Computed values

| Crystal | Case | Method | Remark | a_iso(²⁷Al) [MHz] | b(²⁷Al) = (A∥ − A_iso)/2 [MHz] |
|---|---|---|---|---|---|
| AlN | interstitial carbon atom (C_{i}), charge 0, spin 1, about Cs symmetry, nucleus: Al with 4 N at 1.81 to 1.87 Å, 2.81 Å from the atom with the most spin | DD-PBE0 on HSE06 geometries | the ground state is unsure; the isotropic part lacks core polarization | 40.6 | 3.92 |
| sapphire (Al2O3) | aluminum vacancy (VAl), charge 0, spin 3/2, about C3 symmetry, nucleus: Al with 6 O at 1.85 to 1.97 Å, 4.0 Å from the atom with the most spin, mean of 3 alike | HSE06 | the ground state is unsure; the isotropic part lacks core polarization | 1.52 | 0.66 |